DFT results

Formula & System & Theory & Result \\
\hline
In$_4$RuLa & (001) slab, thickness: approx. 15 Å, indexing: ordered cell & MS-PBEl & E$_{vac}$ − E$_F$ 3.24 eV \\
2H-niobium disulphide & - & optB88-vdW & density of states N(E) averaged over approximately E$_F$ ± 0.4 eV 0.723 states/eV per atom \\